DFT results

When a two-dimensional (2D) nanosheet of PbSn2O3 (space group P21/m, monoclinic) (1-layer) is calculated with HSE06@PBE, the ionisation energy is 5.60 eV. We ran SevenNet-l3i5 (machine-learned potential) on the In_Cd defect in CdMgS2 (space group P3m1, trigonal) (substitution level 1/9) and found that its substitutional energy is 0.25 eV. We ran GGA-PBE on the (001) facet of osbornite (titanium nitride) (d_slab = 8.5 Å) and found that its WF is 2.81 eV. Experiment gives TiN (Fm-3m) a work function of 4.7 eV. When the neutral C_Ge defect in Si2CGe (space group R3m, rhombohedral) (+0.5% biaxial strain in the (0001) plane of the ordered structure, 28-atom supercell, referenced to the pure elements) is calculated with DFT-LDA (remark: doubtful: it includes the strain energy of another functional's geometry), the formation energy E_f is -0.18 eV.